Calculated properties

Task: estimate the r2SCAN+rVV10 with HSE06 band edges result for Cd on Mg's site in MgCd4Se5 (I-4) (in the growth that favours it most).
Answer: formation energy with Fermi level in mid gap -0.01 eV

Task: estimate the r2SCAN with HSE06 band edges result for Cl on the O site (Cl_{O}) in La2MoO6 (#142) (site 16e, (x, y, z) = (0.24, 0, 0.25), μ limit with the lowest defect E_form) (remark: further charges may be stable).
Answer: formation energy with Fermi level in mid gap 1.20 eV